[one-shot HSE06 on r²SCAN+rVV10 orbitals and geometries] Pca2_1 ZrO2 (111) slab in vacuum (5 cation layers), in-plane lattice biaxially strained by -1.5%, c is the polar axis, negative face decorated with H⁺ and positive face with OH⁻, each at 1 per 44 Å² (remark: this method missed its lab check; sensitive to the arrangement of H; the k-mesh can miss a band edge): ionization energy (IE) from the bulk VBM at the face with positive polarization charge = 7.55 eV, ionisation energy I from bulk Ev at the surface with negative bound charge = 7.33 eV
[r²SCAN+rVV10] m-Hf0.5Zr0.5O2 (001) slab in vacuum (P21/c, 6 cation layers), 1 HF adsorbed on each side of the slab per 27 Å² cell, alternating Hf and Zr cation planes (remark: not checked against measurements; sensitive to the arrangement of H; the k-mesh can miss a band edge): ionisation energy on the higher-vacuum-level side = 7.93 eV, ionization energy of the surface with the lower vacuum level = 7.82 eV, EA (higher-vacuum-level surface) = 3.49 eV, χ (surface with lower E_vac) = 3.38 eV, theoretical energy band gap (counting any surface states) = 4.4 eV
[one-shot HSE06 on r²SCAN+rVV10 orbitals and geometries] a free-standing (111) film of 5 cation layers cut from monoclinic (P21/c) HfO2, with 4 H2O taken up on each face per 49 Å² cell (remark: not checked against measurements; sensitive to the arrangement of H; the k-mesh can miss a band edge): IP (average of both sides) = 7.05 eV, mean electron affinity of the two faces = 1.13 eV, theoretical energy band gap (counting any surface states) = 5.9 eV